Computed values

* SiO2 with an underlying Si3N4 layer, added Al atom (bonded to 4 N at 1.77 to 2.05 Å; 1.4 Å into the amorphous Si3N4 from the interface) at a Si dangling bond (backed by three N) with Al in place of the Si (charge +2; 1.4 Å into the amorphous Si3N4 from the interface) in a stack: HSE06 ΔSCF (remark: atoms' shifts narrowly missed their lab check; one small model of the interface; atoms move off their sites) core-level Al 2p binding energy (from the valence band maximum of amorphous Si3N4, calibrated to one measured line) 75.07 eV